In the lab, B2O3 (amorphous) shows a bulk modulus of 12.1 GPa (293 K). r²SCAN predicts that boron trioxide (P2₁2₁2₁) has a bulk modulus (K) of 175 GPa.
r²SCAN gives cobalt distannide (Cmce) a bulk modulus (K) of 73.5 GPa.